When the reaction Ta(CH3O)(NH)* + H* → Ta(NH)* + CH3OH* on N-terminated ε-TaN(10-11) is calculated with RPBE//rev-vdW-DF2 (remark: this method puts whole depositions too far uphill), the reaction energy E_rxn, non-interacting separate adsorbates is 2.23 eV.